DFT results

r2SCAN gives a substitutional H impurity in diamond-cubic Ge (Fd-3m) (remark: this charge state isn't settled) a local magnetic moment on the H atom in charge state -2, within its PAW sphere of 0.00 μB. LAK on r2SCAN geometries predicts that an O atom (bonded to 1 In, 1 Ga and 1 Zn; 2.97 Å from the defect) at an O vacancy (charge 0; the missing O was bonded to 1 In and 2 Ga; nearest metals In at 1.6 Å, Ga at 1.6 Å, Ga at 2.5 Å, Ga at 3.3 Å and Ga at 3.6 Å) in InGaZnO<sub>4</sub> in a low-density amorphous state at 4.75 g/cm³ (remark: such values missed their lab check; a learned potential made the glass; includes a lasting rearrangement of the glass) has a C_Q(¹⁷O) of 4.38 MHz. DD-PBE0 predicts that N occupying the oxygen site in amorphous 1:4:1 In-Ga-Zn oxide (O site originally coordinated by Ga (1.91 Å), Zn (1.92 Å) and In (2.44 Å)) (remark: a learned potential made the glass; not checked against measurements, and a related check on crystals missed; one site in one model) has a V_O filling energy per ½N<sub>2</sub> (charge 0 vacant, -1 occupied, ε<sub>F</sub> at the CBM, negative if energy is released) of -1.04 eV and a V_O filling energy per ½N<sub>2</sub> (charge +2 vacant, -1 occupied, ε<sub>F</sub> at the CBM, negative if energy is released) of -1.69 eV. HSE06 predicts that Ce substituting for In in bixbyite In<sub>2</sub>O<sub>3</sub> (Wyckoff 24d, CN = 6 (O), d<sub>avg</sub> = 2.19 Å) has a shortest Ce–O separation, defect charge +1 of 2.17 Å and a displacement of Ce from the lattice site in charge state +1 of 0.03 Å. optB88-vdW//rev-vdW-DF2 gives the reaction AlH2I* → AlHI* + H* on Cu(111) (remark: the same calculation in rev-vdW-DF2 missed its lab check) a forward activation barrier from the adsorbed reactant of 0.12 eV and a TS energy vs. gas-phase reactant of -1.77 eV. PBEsol ΔSCF on r2SCAN+rVV10 geometries gives an O atom (in OH; bonded to H, and to 3 Mo of the surface) of the adsorbed product of the step H2O → OH* + H* (H2O dissociates at a bond to H) on Mo(110) slab with a p(2×1) array of O adatoms in threefold-coordinated hollows (½ monolayer) (0.89 nm⁻² coverage) (remark: not checked against measurements; the product may have lower forms) an O 1s binding energy shift relative to O bonded to 2 H in gas-phase H<sub>2</sub>O, with the work function of the adsorbate-free surface added of -2.49 eV. r2SCAN+rVV10 predicts that a free-standing (-111) slab of monoclinic (P21/c) Hf<sub>0.5</sub>Zr<sub>0.5</sub>O<sub>2</sub> with 5 cation layers (cations ordered in alternating Hf and Zr planes, 1 HF per surface, in-plane cell area 44 Å²) (remark: not checked against measurements; sensitive to the arrangement of H) has a magnitude of the vacuum potential step across the slab of 0.08 eV and an ionization energy shift with respect to the bare film (referenced to the bulk band edge, average of both faces) of -0.42 eV. LDA on r2SCAN geometries gives glide on (111) with slip vector 1/2[1-10] in Al<sub>3</sub>Sc (Pm-3m) (slip between atomic layers 2.38 Å apart, 2% in-plane biaxial compression) (remark: not checked against measurements) an unstable stacking fault energy γ<sub>usf</sub> with relaxation only normal to the slip plane of 1036 mJ/m² and a γ-surface energy at the full slip vector, atoms relaxed only perpendicular to the slip plane of 617 mJ/m². HSE06-D3//r2SCAN+rVV10 gives N<sub>2</sub>O on bare, buckled-dimer Si<sub>0.5</sub>Ge<sub>0.5</sub>(100) with p(2×2) periodicity (coverage 0.82 per nm², reacted: split into N2 (unbound) and O (on Si), 1 N-O bond opened) (remark: the same calculation in r2SCAN+rVV10 missed its lab check; one random arrangement of the alloy; other products may be lower) an adsorption energy with surface reaction, referenced to the gas-phase molecule (exothermic negative) of -4.35 eV. r2SCAN-D4//ωB97X-D3(BJ) predicts that the gas-phase ion-pair formation e⁻ + IrCp(PMe3) → Ir(PMe3)⁺ + Cp⁻ + e⁻ (remark: not checked against measurements) has a thermodynamic threshold energy at 0 K of 8.11 eV. HSE06 on r2SCAN+rVV10 geometries gives Sc in place of Li at the 180° domain wall on (11-20) in R3c LiNbO3 (the Y wall, charge +2, defect at (0.25, 0.25, 0.25) of the non-polar parent's rhombohedral cell, one defect per 82 Å² of wall) (remark: not checked against measurements; uncorrected for its images' field, which can attract the wall) a domain-wall binding energy of the defect (positive = bound) of 0.016 eV and an absolute difference in defect energy between the two domains of 0.002 eV. r2SCAN-D4//PBE0-D3(BJ) gives the gas-phase reaction SeCl2 → SeCl + Cl a bond dissociation enthalpy at 298 K of 247.5 kJ mol⁻¹. scalar-relativistic r2SCAN gives a free pair of neutral thallium and bismuth atoms (CM-frame energies, classical scattering off the repulsive wall of the lowest electronic state found) (remark: not checked against measurements) a diffusion cross section at 100 eV of 6.34 Å², a diffusion cross section at 300 eV of 4.28 Å², a diffusion cross section at 1000 eV of 2.55 Å² and a diffusion cross section at 3000 eV of 1.46 Å². optB88-vdW//rev-vdW-DF2 predicts that CH<sub>3</sub>C/PtSi(011), Si-terminated (axes b < a < c) (simulation cell of 1.58 nm² in the surface plane) (remark: not checked against measurements; the surface itself rearranges) has an adsorbate formation energy averaged over the layer, 2.5 nm⁻², with chemical potentials set by CH<sub>4</sub>(g) and H<sub>2</sub>(g) of 2.36 eV, an adsorbate formation energy averaged over the layer, 3.8 nm⁻², with chemical potentials set by CH<sub>4</sub>(g) and H<sub>2</sub>(g) of 2.36 eV, an adsorbate formation energy averaged over the layer, 7.6 nm⁻², with chemical potentials set by CH<sub>4</sub>(g) and H<sub>2</sub>(g) of 2.42 eV and an adsorbate formation energy averaged over the layer, 8.9 nm⁻², with chemical potentials set by CH<sub>4</sub>(g) and H<sub>2</sub>(g) of 2.59 eV. a mean-field microkinetic model on RPBE//rev-vdW-DF2 (worse than guessing on published processes) gives thermal ALD of NiAl on Al/Ni-terminated NiAl(110) from Ni(EtCp)2, then Al(CH3CH(CH2)CH3)3 (doses: 10 Pa for 2 s then 100 Pa for 10 s, with 5 s purges) (remark: this model missed its lab check; growth from the precursor alone may be false; the model has no sink for the precursor's carbon, so any that stays limits growth; no growth of NiAl; that may be false, as this functional puts deposition too far uphill) a net number of Al atoms deposited per unit area per cycle at 100 °C of 0.00 atoms/nm², a net number of Ni atoms deposited per unit area per cycle at 100 °C of 0.00 atoms/nm², a net number of Al atoms deposited per unit area per cycle at 200 °C of 0.00 atoms/nm², a net number of Ni atoms deposited per unit area per cycle at 200 °C of 0.00 atoms/nm², a net number of Al atoms deposited per unit area per cycle at 300 °C of 0.00 atoms/nm² and a net number of Ni atoms deposited per unit area per cycle at 300 °C of 0.00 atoms/nm². r2SCAN+rVV10 predicts that wurtzite-structure Ga<sub>0.75</sub>Sc<sub>0.25</sub>N with 16.7% of its cation sites occupied by Lu (cell and ions relaxed to zero stress, single Ga<sub>28</sub>Sc<sub>12</sub>Lu<sub>8</sub>N<sub>48</sub> SQS cell) has an effective coordination number around Ga of 4.0, an average bond length of Ga of 1.967 Å, an effective coordination number around Lu of 4.0, an average bond length of Lu of 2.164 Å, an effective coordination number around Sc of 4.0 and an average bond length of Sc of 2.091 Å.